DFT results

DFT (r2SCAN) gives InAl3Sb4 (Pmm2) (-0.8% uniaxial strain along [100]) a lattice constant a of 4.397 Å, a lattice constant b of 8.872 Å, a lattice constant c of 6.284 Å, a density of 4.625 g/cm³, a mean distance to the nearest neighbour of 2.689 Å and a shortest distance from Al to its first shell of neighbours of 2.666 Å. hybrid DFT (HSE06) gives Ta3NbMo3Pt (Pmmm) a density of states within about 0.4 eV of the Fermi level of 0.448 states/eV per atom, a highest zone-centre vibration of the computed cell of 264.6 cm⁻¹ and an energy of mixing from Nb4Mo3Pt and Ta4Mo3Pt in the Pmmm structure of 2.172 meV/atom. DFT-PBEsol gives Ge$_{2}$Si$_{3}$Sn$_{5}$ (Imm2) (-2.4% biaxial strain in the (100) plane) a lowest optical phonon at the zone centre (negative if imaginary) of 25.74 cm⁻¹. rVV10 gives PdSe$_{2}$ (P2$_{1}$/c) a lattice constant a of 4.238 Å, a lattice constant b of 5.926 Å, a lattice constant c of 6.056 Å, a density of 6.435 g/cm³, a mean distance to the nearest neighbour of 2.487 Å and a β of the conventional cell of 116.2 °. As measured, PdSe2 (distorted pyrite-type orthorhombic, Pbca) has a density of 6.77 g/cm³. DFT (r2SCAN) predicts that CaCrF$_{6}$ (R$\bar{3}$m) (remark: doubtful: the run may have ended in a false, metastable or unconverged electronic or spin state) has a lowest optical phonon at the zone centre (negative if imaginary) of -761.3 cm⁻¹. DFT-PBEsol gives Sc4Cu3Ru (Im-3m) a longitudinal speed of sound in a polycrystal of 5.406 km/s, a transverse speed of sound in a polycrystal of 2.800 km/s and an elastic Debye temperature of 367.6 K. M11 predicts that Cd2HgZnTe4 (Cm) has a calculated band gap of 5.34 eV. hybrid DFT (HSE06) gives InPt$_{2}$Zn (Pmm2) a volume of 16.1 Å³/atom. r2SCAN+SOC gives AgCs$_{3}$K$_{2}$Sb$_{2}$ (R$\bar{3}$m) (-4.5% biaxial strain in the (0001) plane, other dimensions held) an energy relative to the unstrained cell of 24.42 meV/atom and a mean in-plane stress, positive in tension of -2.334 GPa. DFT-PBEsol predicts that AlCd$_{2}$NaS$_{4}$ (I$\bar{4}$2m) (on the lattice of NaMg2AlS4) has a lowest optical phonon at the zone centre (negative if imaginary) of 58.92 cm⁻¹, a mean electronic relative permittivity of 5.173, a long-wavelength refractive index (mean over directions) of 2.274 and a birefringence (extraordinary less ordinary index) of -0.051. HSEsol gives YTaAs (I4/mmm) a bulk modulus of 136 GPa. DFT (r2SCAN) gives CaF$_{6}$Ge (R$\bar{3}$) (remark: without LO-TO splitting) a highest zone-center phonon of 649 cm-1. DFT (r2SCAN) gives Mn$_{2}$ScSi$_{2}$ (I4/mmm) (on the lattice of DyMn2Si2) (remark: doubtful) a lowest optical phonon at the zone centre (negative if imaginary) of 168.2 cm⁻¹. PET-OMat-S (machine-learned potential) gives SrMgSb (I4/mmm) a volume of 29.9 Å³/atom. DFT-PBEsol predicts that In2Ga2AlSb5 (R3m) has a formation energy of -0.08 eV/atom. DFT (r2SCAN) gives AlFe$_{3}$ (Fm$\bar{3}$m) (+1% biaxial strain in the (001) plane) a volume of 11.9 Å³/atom.